With PBEsol, we obtain for Mg replacing Mn in tetragonal Mn2Fe2Co (I4/mmm) (1 out of 10) a density of states within about 0.4 eV of the Fermi energy of 1.167 states/eV per atom, a spin polarization around the Fermi energy of 14.83 %, a total magnetization of the cell of 40.66 μ_B and a largest local spin magnetic moment μ_spin of 2.576 μ_B. Calculations on monoclinic Al3Ga3N2P3As (Cm) with PBEsol yield an excess enthalpy over a mechanical mixture of Cm Ga6N2P3As and Cm Al6N2P3As of 9.071 meV per atom.